| Crystal | Space group | Theory | Result |
|---|---|---|---|
| Y2Ru2Si2B | C2/m | r2SCAN | electrons per atom (filled shells, Y 4d) 2.0; band centre from the Fermi level (filled shells, Y 4d) -2.61 eV; electrons per atom (filled shells, Ru 4d) 7.4; band centre from the Fermi level (filled shells, Ru 4d) -2.97 eV; electrons per atom (filled shells, Si 3p) 2.8; band centre from the Fermi level (filled shells, Si 3p) -3.29 eV |
| Li2Mg2NiPtIn2 | P-4m2 | r2SCAN | electrons per atom (filled shells, Ni 3d) 9.0; band centre from the Fermi level (filled shells, Ni 3d) -1.50 eV; electrons per atom (filled shells, Pt 5d) 9.3; band centre from the Fermi level (filled shells, Pt 5d) -3.37 eV; electrons per atom (filled shells, In 5s) 1.4; band centre from the Fermi level (filled shells, In 5s) -6.09 eV |
| C12H10CuN4O11 | P-1 | r2SCAN+rVV10 | electrons per atom (filled shells, Cu 3d) 9.2; band centre from the valence band top (filled shells, Cu 3d) -2.09 eV; electrons per atom (filled shells, C 2p) 2.4; band centre from the valence band top (filled shells, C 2p) -5.30 eV; electrons per atom (filled shells, O 2p) 4.6; band centre from the valence band top (filled shells, O 2p) -3.95 eV |
| Pd6GaSb2 | P-62m, hexagonal | r2SCAN | electrons per atom (filled shells, Sb 5s) 1.6; band centre from the Fermi level (filled shells, Sb 5s) -10.31 eV; electrons per atom (filled shells, Sb 5p) 3.2; band centre from the Fermi level (filled shells, Sb 5p) -4.52 eV |